Task: estimate the rev-vdW-DF2 result for Hf2ZnGa3 (R-3m).
Answer: average volume per atom 16 Å3/atom